Calculated properties

We ran r²SCAN on Lu$_4$N$_2$S$_2$Se (C2/m, monoclinic) and found that its hole mass (harmonic mean over directions) is 0.564 m_e.
When TaNb$_3$AsN$_3$ (Pmm2, orthorhombic) is calculated with PET-OMat-S (machine-learned potential), the lowest optical phonon at the zone centre (negative if imaginary) is 94.69 cm⁻¹.
We ran LDA on Ta3Mn (P4/mmm) and found that its density of states within about 0.2 eV of the Fermi level is 0.913 states/eV per atom and its mean Fermi velocity is 4.847 10⁵ m/s.
We ran LDA on Zr$_3$Bi$_2$ (R$\bar{3}$m, rhombohedral) (same cell size and shape as Ti$_3$Bi$_2$) and found that its density of states within about 0.2 eV of the Fermi level is 0.492 states/eV per atom.
We ran GGA-PBEsol on SrNiZnGa (R3m, rhombohedral) and found that its formation energy is -0.3 eV per atom.
When Ce2CuO4 (Cmce) is calculated with MACE-MPA-0 (machine-learned potential) (remark: without LO-TO splitting), the highest zone-center phonon frequency is 521 cm⁻¹.
When Mg2LaHgP3 (P63/mmc) is calculated with PET-MAD-S 1.6 (machine-learned potential), the volume is 24 Å³ per atom.
When Cd$_4$TeSe$_3$ (Pm$\bar{3}$m, cubic) is calculated with WC, the density of states within about 0.2 eV of the Fermi level is 0.321 states/eV per atom.
When SrSiO$_3$ (strontium metasilicate) (R3m, rhombohedral) (same cell size and shape as SrCO$_3$) is calculated with revTPSS, the calculated smallest direct gap is 2.249 eV.
When Co$_2$HfSi$_2$ (I4/mmm, tetragonal) (+3% biaxial strain parallel to (100), zero out-of-plane strain) is calculated with GGA-PBEsol, the density of states within about 0.2 eV of the Fermi level is 0.544 states/eV per atom, the Drude plasma energy (mean over directions) is 4.276 eV, the resistivity times mean free path, ρλ (mean over directions) is 12.75 10⁻¹⁶ Ω m², the energy relative to the unstrained cell is 32.41 meV/atom and the mean in-plane stress, positive in tension is 12.43 GPa.
We ran HSE on WMoRu (P4/nmm) and found that its density of states within about 0.2 eV of the Fermi level is 0.444 states/eV per atom.
We ran rev-vdW-DF2 on Al$_2$TeSe (R3m, rhombohedral) (remark: without LO-TO splitting) and found that its highest zone-center phonon frequency is 435 cm⁻¹.
We ran r2SCAN+D3(BJ)-ATM on MgGa$_2$SiAs$_4$ (I$\bar{4}$2m, tetragonal) and found that its volume is 23 Å³ per atom.
We ran SevenNet-0 (machine-learned potential) on wurtzite indium monoantimonide (+4.5% [0001]/[1$\bar{1}$00] shear strain) and found that its energy relative to the unstrained cell is 2.599 meV/atom and its shear stress is 0.500 GPa.
We ran PBEsol+DMFT on TaRhFe (P6$_3$/mmc, hexagonal) and found that its largest lasting moment of a d shell in the paramagnet is 0.392 μB, its largest instantaneous moment of a d shell is 1.743 μB and its mass enhancement of the quasiparticles is 1.394.
We ran MS-PBEl on In$_2$Au$_3$As$_5$ (R3m, rhombohedral) (same cell size and shape as In$_2$Au$_3$Sb$_5$) and found that its density of states within about 0.2 eV of the Fermi level is 0.653 states/eV per atom.